Ba8N7Ni6 (C2/c) was studied in r²SCAN, where its hole effective mass perpendicular to the ab plane equals 0.79 m_0, its hole effective mass along the a axis equals 8.6 m_0 and its mh* (∥ b) equals 18 m_0.
Within r2SCAN+rVV10, LaSeTeTl (R3m) is found to have a m* of holes parallel to the (001) plane of 0.40 m_0 and a hole effective mass along the c axis of 0.25 m_0.
Within r²SCAN, O6RbSe2Y (Pnma) is found to have a hole effective mass along the a axis of 1.5 m_0, a hole effective mass along the c axis of 2.9 m_0 and a mh* (∥ b) of 6.8 m_0.
Cs2LiVCl6 (P-3m1) was studied in r2SCAN+U+rVV10, where its m* of holes parallel to the (001) plane equals 46 m_0.
Within r2SCAN+U, MnO8RaS2 (C2/m) is found to have a hole effective mass at 2° from the a* axis of 3.5 m_0, a mh* (∥ b) of 8.5 m_0 and a valence-band hole effective mass at an angle of 2° to c of 36 m_0.
Within r2SCAN+rVV10, AlRbTe2 (I4/mcm) is found to have a m* of holes parallel to the (001) plane of 0.70 m_0 and a hole effective mass along the c axis of 1.0 m_0.
Bi2ClDyO4 (P4/mmm) was studied in r²SCAN, where its m* of holes parallel to the (001) plane equals 0.97 m_0 and its hole effective mass along the c axis equals 1.4 m_0.
Within r²SCAN, BiZn2SbO6 (R3) is found to have a m* of holes parallel to the (001) plane of 1.8 m_0 and a hole effective mass along the c axis of 1.3 m_0.
Within r2SCAN+rVV10, C11H12N4O (P-1) is found to have a hole effective mass along the a axis of 1.8 m_0.
BaF6KV (P3m1) was studied in r2SCAN+U, where its m* of holes parallel to the (001) plane equals 13 m_0.
Br6GeRbSb (P312) was studied in r2SCAN+rVV10, where its m* of holes parallel to the (001) plane equals 11 m_0 and its hole effective mass along the c axis equals 6.3 m_0.
BrLa3Te4 (Pnma) was studied in r2SCAN+rVV10, where its hole effective mass along the a axis equals 0.37 m_0, its hole effective mass along the c axis equals 0.91 m_0 and its mh* (∥ b) equals 2.1 m_0.
SrAg6F8 (R-3) was studied in r²SCAN, where its m* of holes parallel to the (001) plane equals 20 m_0 and its hole effective mass along the c axis equals 47 m_0.
Within r2SCAN+rVV10, CdFKSe (P63mc) is found to have a m* of holes parallel to the (001) plane of 0.56 m_0.
Within r2SCAN+rVV10, AcClSe (Pnma) is found to have a hole effective mass along the c axis of 0.51 m_0, a mh* (∥ b) of 1.6 m_0 and a hole effective mass along the a axis of 3.1 m_0.
Within r2SCAN+U+rVV10, Tl2VBr2Cl4 (Immm) is found to have a mh* (∥ b) of 0.57 m_0, a hole effective mass along the a axis of 2.1 m_0 and a hole effective mass along the c axis of 34 m_0.